DFT results

We ran DFT-PBEsol on ZrTa2C3 [I4/mmm] and found that its average DOS within approximately ±0.4 eV of the Fermi level is 0.299 states/eV per atom. We ran hybrid DFT (HSE06) on the O_N defect in hexagonal Ni3N (substituted fraction x = 1/6) and found that its average DOS within approximately ±0.4 eV of the Fermi level is 0.356 states/eV per atom. We ran hybrid DFT (HSE06) on MgRh3B [Pm-3m] and found that its average DOS within approximately ±0.4 eV of the Fermi level is 0.500 states/eV per atom, its Hill-averaged shear modulus GH is 114.7 GPa, its VRH Young's modulus is 288.8 GPa, its elastic stiffness c11 is 432.5 GPa, its elastic stiffness c12 is 83.93 GPa and its elastic stiffness c44 is 86.07 GPa. We ran DFT-PBEsol on a neutral Ga vacancy (12-fold site) in ZrMnGa5 [P4/mmm] (28-atom cell) and found that its average DOS within approximately ±0.4 eV of the Fermi level is 0.517 states/eV per atom, its spin polarization ratio near the Fermi energy is -36.75 %, its M_tot per cell is 6.269 μB and its maximum spin magnetic moment on a single atom is 1.708 μB.